First-principles data

Within HSEsol, a (112̄0)-oriented surface of ordered Hg₀.₅Zn₀.₅Te (R3m, rhombohedral) (d_slab = 8.9 Å) is found to have an ionisation energy of 5.6 eV. Within GGA-PBE, the point defect Bi_Ge (next to 2 Ge, 4 Ni and 2 Pd) in PdNi₃Ge₂Si₂ (Pm, monoclinic) (25% Bi substitution) is found to have an a-axis lattice constant of 5.386 angstrom, a lattice constant b of 3.529 angstrom, a c-axis lattice parameter of 6.151 angstrom, an average bond length at the dopant site (8 nearest neighbors) of 2.804 angstrom and a ΔV/V (per-atom volumes) of 6.441 %. Within LDA, a (0001) thin film of trisilicon tetranitride (~7 Å thick) is found to have an ionisation energy of 6.0 eV. Within SevenNet-0 (machine-learned potential), a (0 1 0)-oriented surface of ordered Mg₀.₅Zn₀.₅O (C2/m, monoclinic) (d_slab = 7.5 Å) is found to have a surface energy of 1.8 J m⁻². Within GGA-PBEsol, N substituting for O in O'3-NaNiO2 (C2/m) (25% N) is found to have a mean density of states in a window of roughly ±0.4 eV centred on E_F of 0.282 states/eV per atom, a degree of spin polarisation around E_F of 82.31 %, a total magnetic moment per cell of 1 μB and a maximum local spin moment of 0.730 μB. Within GGA-PBEsol, a (0001)-oriented surface of aluminium sulphide (R3̄c, rhombohedral) (d_slab = 10.9 Å) is found to have an average nearest-neighbor distance of 2.348 angstrom, an extent of the slab's atomic coordinates along the surface normal of 8.320 angstrom and a minimum nearest-neighbour distance of 2.293 angstrom. A neutral N interstitial in AlB2-type TaB2 (P6/mmm) (under +0.75% of biaxial strain in the (0001) plane, 24-atom cell, B-rich) was studied in MACE-MPA-0 (machine-learned potential), where its E_form equals 3.2 eV. ordered PbTe₀.₅S₀.₅ (R3̄m, rhombohedral) was studied in r²SCAN, where its calculated smallest direct gap equals 0.799 eV. The (0001) surface of MoPb2 (P6222) (7.6 Å film) was studied in PBEsol0, where its calculated E_gap equals 0.0 eV. A (1 0 0)-oriented surface of YNi₂P₂ (I4/mmm, tetragonal) (d_slab = 5.7 Å) was studied in GGA-PBEsol, where its work function φ equals 4.1 eV. InB2N3 (Cm) was studied in PET-MAD-S 1.6 (machine-learned potential), where its volume equals 11 Å³ per atom. Within GGA-PBEsol, the point defect Ge_Ga in BaLaGaO₄ (P2₁2₁2₁, orthorhombic) (1 in every 4 substituted) (remark: doubtful: it includes the strain energy of another functional's geometry) is found to have a substitution energy of 1.8 eV. Within GGA-PBE, Sn substituting for As in SrAuAs (Cmcm) (under +3% of biaxial strain in the (10-10) plane (on the ordered crystal's own axes), 1 in 8) is found to have a substitution energy of 0.7 eV. A nanosheet of MoSSe (P6₃mc, hexagonal) (layer number N = 1) was studied in PBE+D3(BJ) (remark: doubtful), where its electron band mass equals 0.54 m0. Within MACE-MPA-0 (machine-learned potential), RuCoSi₂ (P2₁, monoclinic) is found to have a G_VRH of 119.6 GPa and an isotropic Young's modulus in the Voigt–Reuss–Hill (VRH) scheme of 303.2 GPa. ordered Sr₀.₅Ca₀.₅AlO₃ (P4/mmm, tetragonal) was studied in GGA-PBE, where its a-axis lattice constant equals 5.370 angstrom and its c-axis lattice parameter equals 3.790 angstrom. Within optB88-vdW, a sheet of SbNbSe4 (P2/m) (2 layers) is found to have a calculated E_gap of 0.0 eV. A neutral In vacancy in InAlPSb (R3m) (28-atom cell) was studied in HSE, where its maximum local spin moment equals 0.354 μB. A (0 1 0)-oriented surface of dicopper tin trisulfide (Cc, monoclinic) (d_slab = 5.8 Å) was studied in r²SCAN, where its CBM depth below vacuum equals 4.8 eV. A neutral Si vacancy (site 2 of 2) in SnSi2Ge3 (P3m1) (24-atom cell, from the pure elements) was studied in MACE-MPA-0 (machine-learned potential), where its E_form equals 1.7 eV. ordered Sc₀.₈Al₀.₁In₀.₁N (P2/m, monoclinic) was studied in LDA (remark: doubtful: the gap is so narrow that the bands may be inverted), where its harmonic average of the effective mass of holes over crystal directions equals 0.704 m0. The point defect V_Na⁰ in disodium selenate (Fddd, orthorhombic) (28-atom cell, chemical potentials of the pure elements) was studied in GGA-PBEsol (remark: doubtful: it includes the strain energy of another functional's geometry), where its E_form equals 5.1 eV. The point defect V_In⁰ (site 2 of 2) in In₂YAlN₄ (P3m1, trigonal) (32-atom supercell, +1.5% in-plane biaxial strain, (0001)-oriented in the ordered crystal's frame) was studied in LDA, where its total magnetic moment per cell equals 3 μB and its maximum local spin moment equals 0.738 μB. Within LDA (VWN), a (1 1 1)-oriented surface of fcc copper (d_slab = 8.2 Å) is found to have a mean density of states in a window of roughly ±0.2 eV centred on E_F of 0.330 states/eV per atom.